Simulation summary

RPBE gives LaNi2Zn3 (P6/mmm, hexagonal) a NH2 adsorption energy (RPBE) of -0.64 eV and a ΔE_H* − ΔE_NH2* from RPBE of 0.15 eV.